a-HfO2 (6.7 OH/nm²), HfCl4 adsorbed on a full inhibitor layer of acetylacetone (enol) (bound by Hacac + OH* → C5H7O2* + H2O; 3.3 per nm²), supercell area of 1.19 nm² by transition-state theory on optB88-vdW//r2SCAN+rVV10 (remark: not checked against measurements; one patch of a glass that a learned potential made; the adsorbed precursor has a lower state, perhaps behind a barrier; with estimated vibrations) => Arrhenius desorption activation energy of the intact molecule at 250 °C 0.68 eV, common logarithm of k_des in s⁻¹ for the molecularly adsorbed species leaving intact at 150 °C 10.0, common logarithm of k_des in s⁻¹ for the molecularly adsorbed species leaving intact at 250 °C 11.6, common logarithm of k_des in s⁻¹ for the molecularly adsorbed species leaving intact at 350 °C 12.7
a-SiO2 (4.1 OH/nm²), reaction O-[C3H9Si]* + Al(iBu)3 → O-Al(iBu)2* + [C3H9Si]iBu (Al(iBu)3 = triisobutylaluminium) at a full inhibitor layer of (dimethylamino)trimethylsilane (bound by SiMe3(NMe2) + H* → SiC3H9* + C2H7N; 2.8 per nm²), less one molecule per cell,, 1.45 nm² periodic slab, gas held at 10 Pa by transition-state theory on optB88-vdW//r2SCAN+rVV10 (remark: not checked against measurements; includes a rearrangement of the surface; one patch of a glass that a learned potential made; the slab has a lower form; with estimated vibrations) => log10 of the site-normalized net reaction rate in s⁻¹ at 150 °C, with competing channels neglected -17.2, log10 of the site-normalized net reaction rate in s⁻¹ at 250 °C, with competing channels neglected -14.6, log10 of the site-normalized net reaction rate in s⁻¹ at 350 °C, with competing channels neglected -12.9
W(110) with a (2×1) overlayer of 0.5 ML O in threefold hollow sites, bis(ethylcyclopentadienyl)ruthenium adsorbed on a full inhibitor layer of butanethiol (bound by BuSH → C4H9S* + ½ H2; 5.3 per nm²), 1.70 nm² periodic slab, gas held at 10 Pa by transition-state theory on rev-vdW-DF2//r2SCAN+rVV10 (remark: not checked against measurements; with estimated vibrations) => log10 of the fractional coverage of physisorbed or chemisorbed intact molecules in equilibrium with the gas at 250 °C, not counting reactions -10.0
bare copper(111), reaction Cu(hfac)2 → Cu(hfac)* + hfac* (Cu(hfac)2 = bis(hexafluoroacetylacetonato)copper) at a full inhibitor layer of aniline (bound by aniline → C6H6N* + ½ H2; 5.4 per nm²), 1.48 nm² periodic slab, gas held at 10 Pa by transition-state theory on optB88-vdW//r2SCAN+rVV10 (remark: not checked against measurements; a lower path may exist; an inhibitor lifts off the surface, over an unknown barrier; crowded by its periodic images; from a constrained structure, not a true saddle; includes a rearrangement of the surface; the final products' energy is unknown; the inhibitors move aside, over an unknown barrier; with estimated vibrations) => log10 of the site-normalized net reaction rate in s⁻¹ at 150 °C, with competing channels neglected -68.6, log10 of the site-normalized net reaction rate in s⁻¹ at 250 °C, with competing channels neglected -54.9, log10 of the site-normalized net reaction rate in s⁻¹ at 350 °C, with competing channels neglected -46.2
bare ruthenium(0001), reaction Ru(tmm)(CO)3 → Ru(tmm)(CO)2* + CO* (Ru(tmm)(CO)3 = tricarbonyl(trimethylenemethane)ruthenium) at a full inhibitor layer of butyl(dimethylamino)dimethylsilane (bound by SiMe2(nBu)(NMe2) → SiC8H20N* + ½ H2; 1.9 per nm²), less one molecule per cell,, 1.57 nm² periodic slab, gas held at 10 Pa by transition-state theory on r2SCAN+rVV10 (remark: not checked against measurements; with estimated vibrations) => Arrhenius activation energy for reaction from the adsorbed state (250 °C) 0.21 eV, log₁₀ of the Arrhenius prefactor for the surface reaction starting from the adsorbed state, in s⁻¹, at 250 °C 13.1, log10 of the first-order rate constant for reaction of the adsorbed species, in s⁻¹, at 250 °C 11.1, log10 of the backward rate constant (s⁻¹) at 250 °C 12.5, lg(rf / s⁻¹) per site, reverse reaction excluded, T = 250 °C 4.2
bare (100) face of TiN, bis(ethylcyclopentadienyl)ruthenium adsorbed on a full inhibitor layer of butylsilane (bound by SiH3(nBu) → SiC4H11* + ½ H2; 5.6 per nm²), 1.78 nm² periodic slab, gas held at 10 Pa by transition-state theory on optB88-vdW//r2SCAN+rVV10 (remark: not checked against measurements; with estimated vibrations) => log10 of the fractional coverage of physisorbed or chemisorbed intact molecules in equilibrium with the gas at 250 °C, not counting reactions -9.1